DFT results

- Ir2Pt (I4/mmm): r2SCAN mean density of states in a window of roughly ±0.4 eV centred on EF 1.153 states/eV per atom
- Ga3B5N4As4 (Cm), neutral N vacancy defect (site 1 of 4), 32 atoms per supercell: rMS-RPBEl mean density of states in a window of roughly ±0.4 eV centred on EF 0.101 states/eV per atom
- Co5Ag3 (P2/m): PBEsol mean density of states in a window of roughly ±0.4 eV centred on EF 1.110 states/eV per atom, spin polarisation near the Fermi level -71.17 %, highest spin moment of any atom 1.761 μ_B
- MnPd3 (P63/mmc): r2SCAN mean density of states in a window of roughly ±0.4 eV centred on EF 0.726 states/eV per atom, spin polarisation near the Fermi level -23.92 %, highest spin moment of any atom 4.287 μ_B [observed: MnPd3 (phase not stated): ordered moment 4 μB (for Mn, neutron diffraction)]
- W2MoVTe8 (Pmm2): r2SCAN mean density of states in a window of roughly ±0.4 eV centred on EF 0.324 states/eV per atom, spin polarisation near the Fermi level -16.48 %, highest spin moment of any atom 1.247 μ_B
- NbPd2 (Immm), In replacing Nb, substituted fraction x = 1/9: optB88-vdW mean density of states in a window of roughly ±0.4 eV centred on EF 0.670 states/eV per atom
- TiV3C2P2 (P3m1), neutral N at an interstitial site, 32 atoms per supercell: HSEsol mean density of states in a window of roughly ±0.4 eV centred on EF 0.314 states/eV per atom
- La2Pt2Pd4B (I4/mmm), neutral La vacancy defect, 36 atoms per supercell: PBEsol mean density of states in a window of roughly ±0.4 eV centred on EF 0.280 states/eV per atom
- MgLa2Zn3Al4 (P-4m2), neutral Mg-on-Al antisite (site 2 of 3), 30-atom cell: optPBE-vdW mean density of states in a window of roughly ±0.4 eV centred on EF 0.367 states/eV per atom
- ScPdCu4 (F-43m): LDA mean density of states in a window of roughly ±0.4 eV centred on EF 0.541 states/eV per atom
- MgRuIn2 (Cmcm): r2SCAN+rVV10 mean density of states in a window of roughly ±0.4 eV centred on EF 0.383 states/eV per atom
- TaSn3S4Se4 (P2/m): HSE06+D3(BJ) mean density of states in a window of roughly ±0.4 eV centred on EF 0.139 states/eV per atom
- Y3Ni8Ag (R3m), Sr substituting for Y (next to 12 Ni and 4 Y), 1 in 9: rev-vdW-DF2 mean density of states in a window of roughly ±0.4 eV centred on EF 0.847 states/eV per atom
- Ca2Pt6Si3 (P31m), Sn replacing Si, substituted fraction x = 1/9: HSE06 mean density of states in a window of roughly ±0.4 eV centred on EF 0.301 states/eV per atom
- U4Re7Si6 (Im-3m), Zn replacing Si, substituted fraction x = 1/12: PBEsol mean density of states in a window of roughly ±0.4 eV centred on EF 0.924 states/eV per atom
- Pd3AuSn2Sb6 (R-3): PBEsol mean density of states in a window of roughly ±0.4 eV centred on EF 0.440 states/eV per atom
- Sr2IrCoSi2 (P-4m2), Ru replacing Ir, substituted fraction x = 1/4: HSE06 mean density of states in a window of roughly ±0.4 eV centred on EF 0.430 states/eV per atom
- Y6Co2Zn (Immm), Ta substituting for Y (13-fold site), 1 in 24: PBEsol mean density of states in a window of roughly ±0.4 eV centred on EF 0.973 states/eV per atom
- Cr5B2Ge (I4/mcm), neutral Cr vacancy (3-fold site), 32-atom cell: HSE06 mean density of states in a window of roughly ±0.4 eV centred on EF 0.541 states/eV per atom
- monoclinic V6C5 (C2/m), neutral C vacancy defect (site 3 of 3), 33 atoms per supercell: r2SCAN mean density of states in a window of roughly ±0.4 eV centred on EF 0.529 states/eV per atom
- Ta3Te2Se4 (Cm): HSE12 mean density of states in a window of roughly ±0.4 eV centred on EF 0.250 states/eV per atom
- Zr5Ag (P4/mmm), neutral Zr vacancy defect (site 1 of 3), 24 atoms per supercell: HISS mean density of states in a window of roughly ±0.4 eV centred on EF 0.835 states/eV per atom
- Hf2Ta2V3C7 (R3m): HSE06 mean density of states in a window of roughly ±0.4 eV centred on EF 0.272 states/eV per atom
- Fe3In (P63/mmc), neutral Fe antisite on the In site, 24 atoms per supercell: PBEsol mean density of states in a window of roughly ±0.4 eV centred on EF 0.862 states/eV per atom, spin polarisation near the Fermi level -32.33 %, net spin magnetization integrated over the cell 44.38 μ_B, highest spin moment of any atom 2.718 μ_B
- Ge2S2SeTe (Pm): TM mean density of states in a window of roughly ±0.4 eV centred on EF 0.271 states/eV per atom
- HfZrNb2N4 (P-1): HSE03 mean density of states in a window of roughly ±0.4 eV centred on EF 0.217 states/eV per atom
- Sc3S4 (I4/mmm), neutral S vacancy defect (4-fold site), 35 atoms per supercell: WC mean density of states in a window of roughly ±0.4 eV centred on EF 0.411 states/eV per atom
- LaPt3Al2 (P6/mmm): PBEsol mean density of states in a window of roughly ±0.4 eV centred on EF 0.380 states/eV per atom
- La2Ir4CoAs3 (P-4m2), neutral Ar at an interstitial site, 30 atoms per supercell: r2SCAN mean density of states in a window of roughly ±0.4 eV centred on EF 0.469 states/eV per atom, spin polarisation near the Fermi level -15.08 %, net spin magnetization integrated over the cell 6.359 μ_B, highest spin moment of any atom 2.090 μ_B
- MgZr3Pd12 (P4/mmm): r2SCAN-L mean density of states in a window of roughly ±0.4 eV centred on EF 0.365 states/eV per atom
- GeSi7 (R-3m), Sb replacing Si (next to 6 Si), substituted fraction x = 1/28: r2SCAN mean density of states in a window of roughly ±0.4 eV centred on EF 0.422 states/eV per atom
- TaIr2Cu (P4/mmm), neutral Cu vacancy defect, 32 atoms per supercell: HISS mean density of states in a window of roughly ±0.4 eV centred on EF 0.148 states/eV per atom